DFT results

Within r2SCAN, an O atom (bonded to 2 Ga and 1 Zn; 3.20 Å from the defect) at an O vacancy (charge 0; the missing O was bonded to 1 Ga and 2 Zn; nearest metals Zn at 1.8 Å, Zn at 2.4 Å, Ga at 3.5 Å, Zn at 3.6 Å and Zn at 3.6 Å) in InGaZnO<sub>4</sub> in the amorphous phase (remark: such values missed their lab check; a learned potential made the glass; it may ionize in a larger cell; includes a lasting rearrangement of the glass) is found to have a ¹⁷O quadrupolar coupling constant C_Q of 4.49 MHz and a quadrupolar asymmetry of 0.79.